At the r²SCAN level, Ca on Ga's site next to a vacancy of O in β-Ga2O3 (C2/m) (on the O site with 3 Ga neighbours at a mean 1.91 Å and the Ga site with 6 O neighbours at a mean 2.00 Å, net spin 1 μB at charge 0 and 0 μB at charge -1, in a metastable form at charge -1) (remark: one charge is never the lowest (negative U); such energies were too low in their lab check) shows a vertical photoionisation energy for electron release from charge state -1 of 2.02 eV.
At the HSE06 (partly with r2SCAN force constants) + T-matrix and Boltzmann transport level, the point defect H_P in zinc-blende BP (charge state -1, 1 unpaired electron, off-center H, free-carrier scattering neglected, defect concentration 1×10²⁰ cm⁻³) (remark: the same calculation in r2SCAN missed its lab check on dopants that give free carriers; leaves out scattering by the defect's spin or reorientation; from a small supercell, whose images affect the defect strongly) shows a lattice thermal conductivity at room temperature with defect scattering from the mass difference only of 359 W m-1 K-1 and a lattice thermal conductivity κL at room temperature including only the force-constant perturbation of the defect of 145 W m-1 K-1.
At the r2SCAN+rVV10 level, a short-circuited Mo(110)/Hf0.5Zr0.5O2(001)/Mo(110) capacitor with a polar Pca2_1 film (8 cation planes thick, ordered alloy, bcc Mo strained to fit the film, abrupt single-domain model, polarization counted from cubic fluorite, with Ta in place of the metal of the electrode's first plane at its top interface, polarized toward the top interface, at the interface that the polarization points away from) (remark: not checked against measurements) shows a number of contacts per unit area between film Hf and electrode Mo atoms of 12.6 per nm², a minimum d(Hf–Mo) across the interface (film Hf, electrode Mo) of 2.93 Å and a mean separation of film Hf and electrode Mo atoms in contact across the interface of 3.40 Å.
At the LAK on r2SCAN geometries level, a Zn atom (bonded to 4 O; to 5 O without the defect; 2.46 Å from the defect) at an O vacancy holding two H (charge 0; as two H on metals; the missing O was bonded to 2 Ga and 2 Zn; nearest metals Ga at 2.2 Å, Ga at 2.4 Å, Zn at 2.5 Å, Zn at 2.6 Å and Ga at 3.6 Å) in amorphous Ga-Zn oxide (Ga:Zn = 2:1) (remark: such values missed their lab check; a learned potential made the glass) shows a C_Q(⁶⁷Zn) of -24.1 MHz.
According to rev-vdW-DF2//r2SCAN+rVV10, GaEt3 adsorbed on fluorinated monoclinic ZrO2(-111), with 18.0 F per nm² (associative (non-dissociative) adsorption at 0.75 nm⁻²) (remark: not checked against measurements; the surface is metastable, as it has a lower form) has an E_slab+ads − E_slab − E_ads,free of -0.56 eV.
According to transition-state theory on HSE06-D3(BJ)//r2SCAN+rVV10, the ligand transfer F* + AlCl(CH3)2 → Cl* + AlF(CH3)2, which hands Cl to a top Hf atom (originally bonded to 6 F) on amorphous HfOF2 (1.39 nm² cell) (remark: r2SCAN+rVV10 missed its lab check on barriers; a lower path may exist; one site of one small amorphous model; the barrier may be largely the molecule's release from another site; the products lie above the transition state) has a log10 k (k in s⁻¹) at 150 °C, starting from the adsorbed state of -0.8, a log10 k (k in s⁻¹) at 250 °C, starting from the adsorbed state of 1.5 and a log10 k (k in s⁻¹) at 350 °C, starting from the adsorbed state of 3.2.
According to r2SCAN+rVV10, a shorted capacitor of monoclinic (P21/c) HfO2 (001) between O-ended RuO2(100) electrodes (8 cation planes thick, clamped to the polar phase's lattice, twofold axis a along the polar phase's long axis, rutile RuO2 strained to fit the film, single domain) (remark: not checked against measurements; an electrode reconstructed; an interface reacted) has an out-of-plane zero-field polarization of the structure at the film center, relative to cubic fluorite of 0.0 μC/cm2, an electric displacement at the centre of the film of 0.0 μC/cm2 and a strain normal to the interface at the film's mid-thickness, taking bulk with the same in-plane lattice as zero of 0.3 %.
According to RPBE//r2SCAN+rVV10, the etch step (*O)3Si(OCH3) + HF(g) → (*O)3SiF + CH3OH(g) (HF replacing OCH3) on α-cristobalite SiO2(101) at 4.9 OCH3/nm² (supercell cross-section 1.63 nm²) (remark: r2SCAN+rVV10 missed its lab check on barriers) has an activation energy Ea with respect to the adsorbed reactant state of 1.31 eV, a saddle-point energy relative to the separated-reactant asymptote of 1.16 eV and an energy barrier for the back reaction from the adsorbed product complex of 1.62 eV.
At the r2SCAN with semicore states level, an In atom (bonded to 5 O at 2.03 to 2.37 Å) in amorphous multicomponent oxide with In, Ga and Zn cations in a mole ratio of 3:2:1 (defect-free quenched configuration #3) (remark: such values missed their lab check, which had only other elements; a learned potential made the glass) shows a ¹¹⁵In quadrupole coupling C_Q (eQV_zz/h) of 186 MHz.
According to HSE, H_i in the interfacial region of SiO2 on Si(110) (amorphous SiO2 layer, 1.3 Å away from interface 1, bonded to 2 silicon atom(s) when the charge is +1 and 1 when it is -1) (remark: one site in one model; a metastable level; its rebonding leaves an atom further out short of a bond; this method missed its lab check) has an ε(0/-1) − E_VBM, Si of 0.64 eV, a (0/-1) charge transition level below the CBM of Si of 0.49 eV, a thermodynamic transition level ε(0/-1) relative to the valence band maximum of amorphous SiO2 of 4.17 eV and a thermodynamic transition level (0/-1), energy below the conduction band minimum of amorphous SiO2 of 3.30 eV.
According to r2SCAN+rVV10, the reaction Ti-O + H2S → Ti-SH + H-O of one molecule with one Ti-O bond in amorphous TiO2 (at one 1.88 Å bond picked for a low transition state, with the attacked Ti bonded to 6 O, and the leaving O to 3 Ti at angles of 94° and 131° to the bond) (remark: not checked against measurements; a learned potential made the glass; other bonds change too; the search is unsure in glasses with a metal; includes a lasting rearrangement of the glass) has a ΔE(free molecule + empty glass → pre-reaction complex) of 0.25 eV.
At the r2SCAN+rVV10 level, the reaction SiH2Cl2 → SiH2Cl* + Cl* (dissociative adsorption) on Au(111) clean surface (periodic surface cell, 1.16 nm²) shows a net Bader charge of the reacting Si atom at the saddle point of 2.31 e and a net Bader charge of the reacting Cl atom at the saddle point of -0.52 e.
At the r²SCAN level, an extra Ti atom in organosilicate glass (SiCOH) with CH2 as a quarter of its bridges (charge q = 0, average of all cells) (remark: the glass is a bond-switching model) shows a QTAIM charge of Ti at the start of migration of 1.42 e, a N↑ − N↓ in the initial state of migration of 2 μ_B, a first-neighbor distance of Ti at the starting point of the migration path of 1.82 Å and an E_strain of the glass (initial state of migration) of 5.82 eV.
At the harmonic transition-state theory on r2SCAN+rVV10//rev-vdW-DF2 level, H transfer to the surface (SiH3Cl* → SiH2Cl* + H*) on the Si-terminated (112) slab of tetragonal MoSi2 with a preadsorbed F layer of 16.9 atoms nm⁻² (cell cross-section 1.24 nm^2) (remark: the same calculation in rev-vdW-DF2 missed its lab check on clean surfaces' barriers; the surface itself rearranges; the layer has a lower arrangement that the search missed; the layer rearranges into a higher form than its reference, and a lower one may exist; may include a further rebuilding of the surface) shows a log10 k_fwd (s⁻¹) at 200 °C of -6.1, a log10 k_fwd (s⁻¹) at 300 °C of -3.1 and a log10 k_fwd (s⁻¹) at 400 °C of -1.0.
According to RPBE//rev-vdW-DF2, SiH3N(CH3)2 on Si-terminated NbSi2(10-12) with 5.2 I atoms per nm² preadsorbed (cell cross-section 1.53 nm^2) (remark: the same calculation in rev-vdW-DF2 missed its lab check on clean surfaces; an adsorbed state may be short-lived; it may split as it lands; it binds differently on the clean surface) has a ΔΔE_ads vs. clean surface (positive = weaker binding) of 1.51 eV.
At the r2SCAN-D4/SMD//B3LYP-D4 level, aqueous-phase acidic Si–Cl hydrolysis with H3O⁺ in a Si(SiH3)3–Cl cluster representing silicon after halogen etching (explicit solvation by 6 extra waters, 1 molar etchant, direct channel, not via an adduct) (remark: this method missed its lab check; the change with temperature is unreliable; probably too high, as the hydronium must stay beside the bond) shows a log10(k_Eyring/s⁻¹) per bond at 80 °C with 1 mol/L etchant of 4.4 and a log10(k_Eyring/s⁻¹) per bond at 160 °C with 1 mol/L etchant of 4.2.
According to GGA-PBEsol, the band of the rock of SiH2 bonded to C and Ge (mixed with the rock of CH3 bonded to Si; one mode per cell) at the reacting site after the step SiH3CH3(g) → SiH2CH3* + H* (at two bonded surface atoms (bare Ge and bare Ge)) on otherwise H-passivated (110) surface of Si (supercell cross-section 1.3 nm²) (remark: not checked against measurements; the product may have lower forms) has an out-of-plane IR intensity per cell of 0.1 km/mol.
At the ωB97M-V/C-PCM//B3LYP-D4 level, the TiF3-NH2 + H3PO4 reaction in water (Ti–N cleavage, cluster model of an oxidized Ti nitride surface) (3 additional explicit waters, etchant concentration 1 mol L⁻¹, via initial coordination of the entering ligand to the metal, not the lowest route located) (remark: this method missed its lab check; the metal has fewer neighbors than in many solids, so may react far more easily than its film; the metal may hold too few waters; ωB97M-V's barriers on metals are below measured ones) shows an overall free-energy barrier ΔG‡ (25 °C, largest climb from the reactants or any earlier minimum) of 46.4 kJ/mol.
According to r2SCAN with semicore states, a Zn atom (bonded to 4 O at 1.97 to 2.09 Å) in amorphous Ga-Zn-O with Ga:Zn = 5:1 (defect-free quenched configuration #8) (remark: such values missed their lab check; a learned potential made the glass) has a C_Q(⁶⁷Zn) of 25.1 MHz.
According to DD-PBE0 on HSE06 geometries, Cu on Y's site in cubic Y2O3 (Ia-3) (charge -1, spin 1/2, on the Y site with 6 O at a mean 2.28 Å, about C1 symmetry) has a total copper spin population of 0.75 electrons, a total oxygen spin population of 0.24 electrons and a total yttrium spin population of 0.01 electrons.
At the r2SCAN+rVV10 level, an F atom (in CF; bonded to C) of reacted CF2 (split into CF (on Al and O) and F (on Al)) on amorphous Al2O3 with 7.2 F atoms/nm² (adsorbed at a surface density of 0.90 × 10¹⁴ per cm²) (remark: one small patch, and a learned potential made the glass; the surface is metastable, as it has a lower form; other products may be lower) shows a bond length d(F-C) of 1.32 Å and a vertical position with respect to the top non-H surface atom prior to adsorption of -0.4 Å.
At the r2SCAN+rVV10 level, one H2O molecule in a-Nb2O5 (transition state with closest guest–host pair H···O at 1.65 Å, in one cell's bottleneck centred 2.38 Å from the nearest atom of the glass without the guest) (remark: a learned potential made the glass; bonds of the glass change; for the intact gas, which may also react with the glass; a lower path may be missing) shows a harmonic vibrational frequency of the guest's highest mode with the glass atoms frozen of 3640 1/cm, a 2nd highest harmonic frequency of the guest (host atoms fixed) of 3350 1/cm, a 3rd highest guest harmonic frequency in the frozen-host approximation of 1600 1/cm, a 4th highest harmonic frequency of the guest (host atoms fixed) of 780 1/cm, a 5th highest harmonic frequency of the guest (host atoms fixed) of 640 1/cm and a 6th highest harmonic frequency of the guest (host atoms fixed) of 500 1/cm.
At the HSE level, B on Al's site next to Sc on Al's site in wurtzite AlN (P63mc) (charge -1, spin 1/2, about C1 symmetry, nucleus: Sc with 5 N at 2.08 to 2.86 Å, part of the defect and with the most spin) (remark: transition-metal guests' couplings missed their lab check; the orbital term is left out, and may be large) shows an isotropic ⁴⁵Sc hyperfine coupling constant A_iso of 34.0 MHz and a (A∥ − a_iso)/2 for the ⁴⁵Sc nucleus of 20.3 MHz.
According to DFT-LDA, antipolar orthorhombic (Pbca) ZrO2 with Ga on 12.5% of the cation sites and compensating vacancies on 3.12% of the O sites (clamped to the polar phase's (001) plane at -2% biaxial strain, in its own lowest orientation, one quasi-random Zr28Ga4O62 cell) (remark: not checked against measurements) has an excess energy over the monoclinic thin film of 19.0 meV per formula unit.
At the HSE level, a V_N–2H complex near the Al2O3/Al0.25Ga0.75N(0001) interface (at a depth of 1.5 Å in Al0.25Ga0.75N, measured from interface 1 between its Ga face (0001) and Al2O3) (remark: one site in one model; a metastable level; its depth differs with its charge; this method missed its lab check) shows a defect transition level (+3/+2) above EV of Al0.25Ga0.75N of 2.63 eV and a defect transition level (+2/+1) above EV of Al0.25Ga0.75N of 1.67 eV.
According to HSE06 on r2SCAN geometries, an O atom (neighbours Zn at 1.89 Å (which has 4 O), In at 2.07 Å (5 O), In at 2.14 Å (5 O), In at 2.34 Å (4 O); 2.79 Å from the defect) at an O vacancy (charge 0; the missing O was bonded to 3 In; nearest metals In at 1.5 Å, In at 1.9 Å, In at 2.7 Å, In at 2.8 Å and Zn at 2.9 Å) in amorphous In-Zn-O with In:Zn = 5:1 (remark: such values missed their lab check; a learned potential made the glass) has a ¹⁷O quadrupole coupling C_Q (eQV_zz/h) of 3.75 MHz and a quadrupolar asymmetry parameter ηQ of 0.31.
According to r2SCAN ΔSCF on r2SCAN+rVV10 geometries, a surface Zn atom (bonded to 3 O, and to Cl of the adsorbate; 1.1 Å below the adsorbate-free surface's top heavy atom; one of 3 alike) beside reacted SiMe3Cl (split into C3H9FSi (with F from the slab, with no bond to the surface) and Cl (on Zn)) on fluorinated wurtzite ZnO(0001), with 5.6 bridging F per nm² (adsorbed at a surface density of 0.92 × 10¹⁴ per cm²) (remark: its lab check passed, but had no case like this; the slab has an unscreened polarization field; the slab's own field lowers the top's lines by roughly 0.2 eV against the substrate's; its calibration, in a metal, may not carry over; other products may be lower) has an EB(Zn 2p3/2) (adsorbate-free surface E_vac = 0, calibrated to one experimental line) of 1027.30 eV.
According to ωB97M-V/C-PCM//B3LYP-D4, hydrolysis of the Si–O bond in SiF3-OAl(OH)2(H2O) (aluminum silicate cluster model) by water in aqueous solution (neat H₂O, associative path, 3 added explicit H₂O) (remark: this method missed its lab check; the metal has fewer neighbors than in many solids, so may react far more easily than its film; the metal may hold too few waters; forms with a further bridge, which can be much lower, were left out) has an overall free-energy barrier ΔG‡ (25 °C, largest climb from the reactants or any earlier minimum) of 38.8 kJ/mol and a log10 of the pseudo-first-order Eyring rate constant per bond in s⁻¹ at 25 °C in pure water of 6.0.
According to RPBE//rev-vdW-DF2, MoO2Cl2 on Si-terminated Mo3Si(110) with 7.4 Cl atoms per nm² preadsorbed (cell cross-section 1.35 nm^2) (remark: the same calculation in rev-vdW-DF2 missed its lab check on clean surfaces; the layer rearranges into a higher form than its reference, and a lower one may exist; it may split as it lands) has a ΔΔE_ads vs. clean surface (positive = weaker binding) of 2.72 eV.
According to HSE, the (Ba_Hf–Nb_Hf) defect complex in monoclinic HfO2 (ground-state structure at each charge state q) (remark: not checked against measurements) has a ΔE^f (q = -1, EF = Ev, hydrostatic, ΔV/V0 = -1.5%) of 306 meV, a ΔE^f (q = -1, EF = Ev, hydrostatic, ΔV/V0 = +1.5%) of -325 meV, a formation energy at +2% (001) biaxial strain relative to the unstrained crystal, charge state -1, Fermi level at the valence band maximum of -708 meV, a change in defect formation energy at -1% strain under uniaxial stress along [100], charge state -1, Fermi level at the VBM of 142 meV and a change in defect formation energy at +1% strain under uniaxial stress along [100], charge state -1, Fermi level at the VBM of -156 meV.
According to r²SCAN, HfO2 (Pbcn, SG 60) with tin at 6.25% of cation sites (in-plane cell vectors of the polar phase's (111) plane scaled by +2% biaxial strain, own orientation of lowest energy, one special quasi-random Hf30Sn2O64 cell) (remark: not checked against measurements) has a smallest of the three pseudocubic lattice parameters of 4.998 Å, a middle pseudocubic lattice parameter of 5.192 Å and a longest pseudocubic lattice parameter of 5.566 Å.
At the optB88-vdW on rev-vdW-DF2 geometries level, an ordered monolayer of the carboxylic acid C9H18O2 (R-COOH → RCOO* + ½ H2, R = octyl) on bare Pd(111) surface (areal density 3.81 nm⁻², 1-molecule supercell) (remark: this kind of calculation missed its lab check; r2SCAN+rVV10's magnetism here may be an artefact; such changes were mostly too negative; noisy by about 0.05 eV) shows a work function difference (coated minus uncoated) of -1.18 eV.